Calculated properties

| Formula | System | Functional | Remark | Result |
|---|---|---|---|---|
| Na2Si2O5 (amorphous) | one H2 molecule, at one cell's lowest site, centred 2.38 Å from the nearest atom of the undisturbed glass, closest contact H to O 2.15 Å, at rest | r2SCAN+rVV10 | a learned potential made the glass | molecular Bader charge -0.02 e; bond length r of the molecule 0.759 Å; displacement of the most displaced atom of the amorphous host 0.18 Å; host strain energy 0.02 eV |
| LaAlO3 (amorphous) | one N2 molecule, at one cell's bottleneck, in a ring of 2 Al, 2 La and 4 O atoms, centred 1.54 Å from the nearest atom of the undisturbed glass, closest contact N to O 2.32 Å, at the transition state | r2SCAN+rVV10 | a learned potential made the glass; bonds of the glass change; a lower path may be missing | molecular Bader charge -0.20 e; bond length r of the molecule 1.124 Å; displacement of the most displaced atom of the amorphous host 1.07 Å; host strain energy 1.62 eV |
| HfO2 (amorphous) | one triplet O2 molecule, at one cell's lowest site, centred 2.08 Å from the nearest atom of the undisturbed glass, closest contact O to O 2.29 Å, at rest | r2SCAN+rVV10 | a learned potential made the glass; bonds of the glass change; the search can miss sites where the gas takes an electron or reacts; the gas is partly an ion, which semilocal DFT favours | molecular Bader charge -0.32 e; fraction of the free-molecule spin retained on the molecule 0.82; bond length r of the molecule 1.250 Å; displacement of the most displaced atom of the amorphous host 0.73 Å; host strain energy 0.41 eV |